Calculations on YAgOTe (space group R-3m) with DFT-PBEsol (remark: doubtful: differences from other cells or methods may come from unequal k-meshes, smearings or other settings) yield a lowest optical phonon at the zone centre (negative if imaginary) of 74.06 cm⁻¹.